DFT results

optB88-vdW//rev-vdW-DF2 run on decomposition of adsorbed CHCHCCH to adsorbed C2H2 and adsorbed CHC on the Ir(100) surface (remark: the same calculation in rev-vdW-DF2 missed its lab check) finished: E_TS − E_IS, with the adsorbed reactant as initial state = 1.21 eV
rev-vdW-DF2 run on surface reaction CCCHCHCHCC_ads → CCHCHCHCC_ads + C_ads over Rh(100) (remark: this method missed its lab check; the barrier may be far too high, as the path may not begin at the reactant's lowest pose) finished: E_TS − E_IS, with the adsorbed reactant as initial state = 1.48 eV